Calculated properties

Cd2Cl6Mg (C2/m) was studied in rVV10, where its average volume per atom equals 24 Å3/atom.
AgClHgS (Pmma) was studied in PET-OMat-S (machine-learned potential), where its enthalpy of formation equals -0.4 eV per atom.
Within DFT-PBEsol, Ba2LaO6Rh (Fm-3m) is found to have an average volume per atom of 15 Å3/atom.
Within DFT-HSE06, a sheet of AlB2N3 (P63/mcm) (1 layer) is found to have a computed energy band gap of 4.9 eV.
A neutral Te-on-Ti antisite in a sheet of TiGeTe4 (36-atom cell, from the pure elements) was studied in DFT (LDA) (remark: doubtful: it includes the strain energy of another functional's geometry), where its defect formation enthalpy ΔHf equals 3.3 eV.
Within DFT-PBEsol, CaAgO2 (C2/m) is found to have a Voigt–Reuss–Hill shear modulus of 46.11 GPa, a VRH Young's modulus of 120.6 GPa, a highest Gamma-point phonon wavenumber of the calculated cell of 476.6 cm^-1, a ν_VRH of 0.308, a longitudinal sound speed in the polycrystalline material of 5.411 km/s and a transverse sound velocity vt of the polycrystalline aggregate of 2.850 km/s.
Within SOGGA, Cs2K2CdP2 (R-3m) is found to have a hole conductivity effective mass (directional harmonic mean) of 1.390 m0.
Within DFT-PBEsol, CuNiSn2 (P-3m1) is found to have an enthalpy of formation of -0.2 eV per atom.
4H(a)-tantalum(IV) selenide was studied in rVV10, where its DOS near EF (about ±0.4 eV) equals 0.676 states/eV per atom.
The neutral point defect In_As in ordered InAs0.25Sb0.75 (I-42m) (relative to the pure elements, supercell of 32 atoms) was studied in DFT-r2SCAN (remark: doubtful: the k-mesh, or the interpolation on it, may be too coarse), where its defect formation enthalpy ΔHf equals 1.4 eV.
Within DFT-PBEsol, the (110) surface of La2AsSb (P4/mmm) (18.9 Å film) is found to have a specific surface energy of 0.6 J/m².
Ba2LaRh (P4/nmm) was studied in DFT-r2SCAN, where its enthalpy of formation equals -0.4 eV per atom.
The point defect Ca_Ti in half-Heusler GePtTi (1 out of 8) was studied in DFT-r2SCAN, where its computed widest band gap in the vicinity of the Fermi level equals 0.888 eV and its computed energy separation between the highest filled and lowest empty states equals 0.000 eV.
Within r2SCAN+D3(BJ), the point defect Hf_W (next to 11 Pd and 1 W) in Pd13W3 (Amm2) (1 out of 6) is found to have a DOS near EF (about ±0.4 eV) of 0.671 states/eV per atom.
As substituting for Se (site 4 of 4) in ZrSSe (P3m1) (25% As) was studied in rSCAN (remark: doubtful), where its total magnetic moment per cell equals 0.093 μB and its highest spin moment of any atom equals 0.031 μB.
Within DFT-PBEsol, the neutral point defect Li_i in RuSiTi (Pnma) (supercell of 24 atoms) (remark: doubtful: the average over energy may be far from the value at the Fermi level itself, and can even change the other way) is found to have a DOS near EF (about ±0.4 eV) of 0.551 states/eV per atom.
The point defect Si_C (next to 3 Ta and 3 Zr) in C5Ta2WZr2 (C2/m) (1 out of 15) was studied in vdW-DF2, where its DOS near EF (about ±0.4 eV) equals 0.286 states/eV per atom.
Bi4SY5(001) surface (I4/m) (9.2 Å thick layer) was studied in HSE03, where its computed energy band gap equals 0.0 eV.
A neutral Co vacancy (next to 2 Co and 10 Ir) in Ir5Co3 (Cmmm) (32-atom cell, Ir-rich) was studied in MACE-MPA-0 (machine-learned potential), where its defect formation enthalpy ΔHf equals 2.1 eV.
Within HSE12s, Cs2O6PdTe(11-20) surface (P-3m1) (6.4 Å thick layer) is found to have a computed energy band gap of 4.2 eV.
Within DFT-HSE06, a (100) surface slab of NiPPd (roughly 14 angstroms thick, using the ordered phase's crystallographic axes, outermost nickel atoms replaced by platinum) is found to have a DOS near EF (about ±0.2 eV) of 0.296 states/eV per atom.
An erbium atom occupying an indium lattice site in 3R-CuInO2 (1 in every 7 substituted) was studied in DFT-r2SCAN (remark: doubtful), where its computed widest band gap in the vicinity of the Fermi level equals 0.949 eV and its computed energy separation between the highest filled and lowest empty states equals 0.949 eV.
Within DFT-r2SCAN, CoNi3(10-10) surface (R-3m) (6.4 Å thick layer) is found to have an average distance from each atom to its closest neighbor of 2.392 Å, a distance between the top and bottom atomic planes of the slab of 5.444 Å and a smallest interatomic separation of 2.361 Å.
Within DFT-PBEsol, the point defect Lu_Sc (next to 4 As and 2 Se) in As2Sc5Se2 (Cmce) (1 out of 20) is found to have a DOS near EF (about ±0.4 eV) of 0.725 states/eV per atom.